Within PBEsol, a (10-10) slab of Zr2Co3Al [No. 194] (13.1 Å thick layer) is found to have a N(E) within ~0.2 eV of EF of 0.974 states/eV per atom.
Within MGGAC, TiMo4 [R-3m] is found to have a calculated band gap of 0.00 eV.
Within r2SCAN, HoOH [No. 216] is found to have a G_Hill of 79.14 GPa, an isotropic Young's modulus in the Voigt–Reuss–Hill (VRH) scheme of 198.9 GPa, a C11 of 250.8 GPa and a C12 of 79.12 GPa.
In substituting for Si (next to 3 Co and 1 Ni) in TaCoNiSi3 [R3m] (1 in 12) was studied in LDA, where its N(E) within ~0.4 eV of EF equals 0.249 states/eV per atom.
A (100) slab of HfIrGe [No. 62] (9.7 Å thick layer) was studied in HSEsol (remark: doubtful: it includes the strain energy of another functional's geometry), where its surface formation energy equals 2.22 J/m².
Within r2SCAN, Va_{Si}[0] in YSc2RhAl3Si2 [No. 38] (36 atoms per supercell) is found to have a N(E) within ~0.4 eV of EF of 0.363 states/eV per atom.
Va_{In}[0] in Ni3InSnS2 [No. 166] (28-site supercell, all Δμ = 0 relative to the elemental phases) was studied in PET-OMAD-S (machine-learned potential), where its formation energy equals 1.45 eV.
Within LDA, a sheet of SnZnSSe [R3m] (3 layers) (remark: doubtful) is found to have an electron affinity of 4.29 eV.
PbCdSn2TeSe3 [Pmmm] was studied in PBEsol, where its N(E) within ~0.4 eV of EF equals 0.116 states/eV per atom, its G_Hill equals 26.02 GPa, its isotropic Young's modulus in the Voigt–Reuss–Hill (VRH) scheme equals 67.54 GPa, its energy relative to the composition-weighted average of PbCdSn2Se4 and PbCdSn2Te4 in their Pmmm forms equals 10.95 meV atom⁻¹, its VRH Poisson's ratio equals 0.298 and its polycrystalline longitudinal elastic wave velocity vl equals 3.570 km/s.
Within HSE06, the (010) surface of Ge3O4 [Pbam] (12.5 Å film) is found to have a calculated minimum direct band gap of 2.675 eV.
WIrO6 [No. 225] was studied in LDA, where its N(E) within ~0.4 eV of EF equals 0.510 states/eV per atom.
Within r2SCAN+rVV10, As substituting for C in HgCN2 [P21/c] (1 in 8) is found to have a ΔE_sub of 2.80 eV.
Within r2SCAN, Li2PdTeO6 [No. 146] is found to have a calculated largest energy gap near the Fermi level of 2.341 eV and a calculated E_gap (HOMO-LUMO) of 2.341 eV.
Within r2SCAN+SOC, Hf substituting for Sc in ScIrAu2 [P4/mmm] (1 in 8) (remark: doubtful: it includes the strain energy of another functional's geometry) is found to have a ΔE_sub of 0.45 eV.
The (100) surface of YAl3O6 [C2/c] (9.6 Å film) was studied in HSE06, where its electron affinity equals 1.90 eV.
Sb2VO5 [No. 2] was studied in PBEsol, where its highest spin moment of any atom equals 0.876 μB.
InGa3BP5 [No. 160] was studied in r2SCAN, where its calculated largest energy gap near the Fermi level equals 0.403 eV and its calculated E_gap (HOMO-LUMO) equals 0.403 eV.
Within r2SCAN, a (100)-oriented slab of CePd2Si2 (film thickness ~8 Å) is found to have a magnetic moment of 0.19 Bohr magnetons per atom.
Be3Cd12As2Se13 [P1] (close pair) was studied in HSE06 (remark: doubtful: it includes the strain energy of another functional's geometry), where its pair binding energy (negative = bound) equals -1.266 eV.
The (101) surface of Fe6Co2N [I4/mmm] (4.1 Å film) was studied in PBEsol, where its calculated band gap equals 0.00 eV.
AgAu3Hg4Se2S2 [No. 1] was studied in PBEsol, where its electron effective mass equals 0.21 m_e.
Within PET-MAD-S 1.6 (machine-learned potential), Zn2Sn2P3Sb [No. 5] is found to have an E_form of -0.21 eV atom⁻¹.
Within HSE03, the (100) surface of NbMoGe4 [C2/m] (12.5 Å film) is found to have a calculated band gap of 0.00 eV.
A (11-20) slab of scandium polonide (ScPo) [No. 194] (4.0 Å thick layer) was studied in r2SCAN, where its N(E) within ~0.2 eV of EF equals 0.888 states/eV per atom.